Calculated properties

Cu4PdHf (F-43m, no. 216) | MACE-MPA-0 (machine-learned potential) | formation energy from the elements: -0.31 eV per atom
RhMo3 (Immm, no. 71) | DFT-r2SCAN | formation energy from the elements: 0.10 eV per atom
HfAlC2 (P4/mmm) | DFT-r2SCAN | formation energy from the elements: -0.17 eV per atom
Al3CuAuNiZr3 (P-6, no. 174) | DFT-HSE06 (remark: doubtful: it includes the strain energy of another functional's geometry) | formation energy from the elements: -0.64 eV per atom
AuTi3 (Cmcm, no. 63) | optPBE-vdW | formation energy from the elements: -0.26 eV per atom
MnPt4 (I4/m) | DFT-HSE06 (remark: not the ground state) | formation energy from the elements: -0.42 eV per atom
Co4LuYGe4 (Cmmm, no. 65) | LAK (remark: doubtful: it includes the strain energy of another functional's geometry) | formation energy from the elements: -0.36 eV per atom
AlZnBaSi2 (I-4m2, no. 119) | PET-MAD-S 1.6 (machine-learned potential) | formation energy from the elements: -0.33 eV per atom
Rb3I2Cl (Cmcm) | DFT-HSE06 | formation energy from the elements: -1.79 eV per atom
W5Nb3 (P4/mmm, no. 123) | MACE-MPA-0 (machine-learned potential) | formation energy from the elements: -0.05 eV per atom
TaSi (I41md) | DFT-r2SCAN | formation energy from the elements: -0.12 eV per atom
Sn3SiCGe3 (Amm2, no. 38) | DFT-r2SCAN | formation energy from the elements: 0.48 eV per atom
Ga2CuAuTe4 (I-42m, no. 121) | SOGGA | formation energy from the elements: -0.16 eV per atom
SrIrZn (P-6m2) | mBEEF | formation energy from the elements: -0.17 eV per atom
SrCa2Cl6 (P-62m, no. 189) | MACE-MPA-0+D3(BJ) (machine-learned potential) | formation energy from the elements: -2.64 eV per atom
Nb3ZrC4 (I4/mmm, no. 139) | GAM | formation energy from the elements: -0.06 eV per atom